Computed values

Within DFT-HSE06, Mg5Ni (P4/mmm) is found to have an electronic density of states near the Fermi level (within about 0.2 eV) of 0.313 states/eV per atom.
The (10-10) surface plane of Y3RhIn2Al3 (P-62m) (18.5 Å film) was studied in MGGAC (remark: doubtful), where its electronic density of states near the Fermi level (within about 0.2 eV) equals 0.549 states/eV per atom.
Ti2Pd2AlSb (I-42d) was studied in DFT-PBEsol, where its orientationally averaged effective hole mass (harmonic average) equals 1.526 mₑ.
Within PET-OMat-S (machine-learned potential), the (010) surface plane of LaYFe2CGe2 (Cm) (10.0 Å film) is found to have a γ_surf of 1.61 J/m².
A neutral vacancy on the silver sublattice (V(Ag)) in Au4Ag4Sn (I4/mmm) (27-atom cell) was studied in DFT-r2SCAN, where its mean radial displacement of the defect's first coordination shell (positive outward) equals -0.049 angstrom and its maximum atomic displacement in the host lattice equals 0.193 angstrom.
Within DFT (LDA), a neutral selenium antisite on the tellurium site (Se(Te)) (site 7 of 7) in Zr3TiSeTe7 (P3m1) (36-atom cell, from the pure elements) (remark: doubtful: it includes the strain energy of another functional's geometry) is found to have a ΔE_f of -0.27 eV.
A neutral vacancy on the titanium sublattice (V(Ti)) in TiWSi (Pnma) (24-atom cell) was studied in r2SCAN-L, where its electronic density of states near the Fermi level (within about 0.4 eV) equals 0.410 states/eV per atom.
Within DFT-r2SCAN, a neutral vacancy on the scandium sublattice (V(Sc)) in ScHfAg4 (P4/mmm) (24-atom cell, from the pure elements) is found to have a ΔE_f of 2.59 eV.
A neutral platinum antisite on the germanium site (Pt(Ge)) in YPt2Ge (P63/mmc) (32-atom cell) was studied in DFT-r2SCAN, where its mean radial displacement of the defect's first coordination shell (positive outward) equals 0.078 angstrom and its maximum atomic displacement in the host lattice equals 0.099 angstrom.
HfNi7As2 (I4/mmm) was studied in r2SCAN+SOC, where its electronic density of states near the Fermi level (within about 0.2 eV) equals 0.494 states/eV per atom.
Within DFT-r2SCAN, BaLaNO (Pmc21) is found to have a calculated max. energy gap near E_F of 1.472 eV and a calculated HOMO-LUMO energy gap ΔE_HL of 1.472 eV.
The (100) surface of SrPd2Sb2 (P4/nmm) (13.9 Å film) was studied in DFT-r2SCAN, where its calculated E_g equals 0.00 eV. Measurements on bulk SrPd2Sb2 (CaBe2Ge2 type, P4/nmm) find a band gap of 0 eV (a metal, no gap).
Mg4AuO5 (I4/m) was studied in DFT-r2SCAN, where its electronic density of states near the Fermi level (within about 0.4 eV) equals 0.107 states/eV per atom.
Within DFT-r2SCAN, Cs2RbGaF6 (Fm-3m) is found to have a calculated min. direct gap of 7.204 eV.
Substitutional antimony on the niobium site (Sb(Nb)) in Zr5NbCN5 (P4/mmm) (1 in 4) was studied in BEEF-vdW, where its electronic density of states near the Fermi level (within about 0.4 eV) equals 0.307 states/eV per atom.
Within vdW-DF, a neutral scandium antisite on the cobalt site (Sc(Co)) in Sc5Co2Ag (Fmmm) (32-atom cell, from the pure elements) (remark: doubtful: it includes the strain energy of another functional's geometry) is found to have a ΔE_f of 2.45 eV.
Within HISS, Mg3RhAl3Si2 (P-62m) (remark: doubtful) is found to have an electronic density of states near the Fermi level (within about 0.2 eV) of 0.324 states/eV per atom.
Substitutional iron on the vanadium site (Fe(V)) (next to 2 Al, 6 Cr and 6 V) in V6Cr5Al (Immm) (16.7% Fe) was studied in vdW-DF-C09, where its electronic density of states near the Fermi level (within about 0.4 eV) equals 0.849 states/eV per atom.
Within HSE06+D3(BJ), a 2D sheet of Zr2PS2 (R-3m) (1 layer) is found to have an electronic density of states near the Fermi level (within about 0.2 eV) of 0.308 states/eV per atom.
Ir2PtAl3 (P4/mmm) was studied in DFT-r2SCAN, where its electronic density of states near the Fermi level (within about 0.4 eV) equals 0.203 states/eV per atom, its Voigt–Reuss–Hill shear modulus equals 101.9 GPa, its Young's modulus E in the Hill approximation equals 266.6 GPa, its C11 equals 422.8 GPa, its C12 equals 106.3 GPa and its C13 equals 188.9 GPa.
The (10-11) surface plane of YSi2 (yttrium disilicide) (P6/mmm) (13.1 Å film) was studied in MS-PBEl (remark: doubtful: it includes the strain energy of another functional's geometry), where its γ_surf equals 0.53 J/m².
Within PET-OMAD-S+D3(BJ) (machine-learned potential), substitutional antimony on the phosphorus site (Sb(P)) (next to 3 Nb and 3 Ta) in Ta2Nb4As3P3 (C2) (1 in 9) is found to have a ΔE_sub of 2.46 eV.
A (111) film of Mg8SiSn3 (about 12 Å thick, with Hg for the outermost Mg) was studied in HISS+SOC, where its IP equals 4.14 eV.
The (110) surface of Sc4CoNi3 (P4/mmm) (11.0 Å film) was studied in DFT-PBEsol, where its vacuum work function equals 3.72 eV.
The (11-20) surface of Hf2CSn (R3m) (6.6 Å film) was studied in HSEsol (remark: doubtful: it includes the strain energy of another functional's geometry), where its γ_surf equals 2.40 J/m².
SrYO (C2/m) was studied in DFT-HSE06, where its electronic density of states near the Fermi level (within about 0.4 eV) equals 0.548 states/eV per atom.
Substitutional aluminum on the nickel site (Al(Ni)) in MgNi2P2 (I4/mmm) (1 in 10) was studied in DFT (LDA) (remark: doubtful: it includes the strain energy of another functional's geometry), where its ΔE_sub equals 1.49 eV.
MoRh2Co (I4/mmm) was studied in PET-OMat-S (machine-learned potential), where its bulk modulus B_0 equals 219 GPa.
Within DFT-r2SCAN, Pb5Sn3S8 (Pmm2) is found to have a unit-cell edge length a of 4.173 angstrom, a length of lattice vector b of 11.84 angstrom and a lattice parameter c of 8.433 angstrom.
The (001) surface plane of Zr2CoGe (P21/m) (20.6 Å film) was studied in DFT-PBEsol, where its vacuum work function equals 3.01 eV.
Within DFT-HSE06, Mg4Bi3 (I-43d) is found to have an electronic density of states near the Fermi level (within about 0.4 eV) of 0.460 states/eV per atom.
Within GAM, PrPd2Si2 (I4/mmm) (remark: not the ground state) is found to have an electronic density of states near the Fermi level (within about 0.4 eV) of 2.213 states/eV per atom, a DOS spin polarization near E_F of 72.07 % and a largest single-site spin moment (m_max) of 2.186 Bohr magnetons.